Formula  Space group  System  Functional  Remark  Surface energy per unit area [J m-2]
TiNiCu2  I4/mmm  (111) surface, no spin  r²SCAN  -  2.10
Tl2Zr(0 0 1)  P4/mmm  -  r²SCAN  -  0.95
IrF3  Im-3  (310) surface  r2SCAN+rVV10  may be polar  0.94
AlTa2HfB4(10-14)  P63/mmc  -  r²SCAN  -  2.74
Ir2PbS4(1 1 1)  Fd-3m  -  r²SCAN  perhaps lowered by a distortion  0.60
Ra2P(10-14)  R-3m  -  r2SCAN+D4  -  0.32
MgSi4C3N2(1 0 0)  I-4m2  -  r2SCAN+rVV10  -  3.02
ZrBaSb2(1 0 3)  I-42d  -  r2SCAN+rVV10  perhaps lowered by a distortion  0.47
Os3ReHf4(3 2 1)  Im-3m  -  r²SCAN  -  3.09
TlCaF5·H2O(1 1 0)  Cm  -  r2SCAN+rVV10  -  0.45
Mo6CaNa2Se8(0 1 0)  P1  -  r²SCAN  -  0.34
Au3PdY2(0 0 1)  P4mm  -  DFT-LDA  -  1.56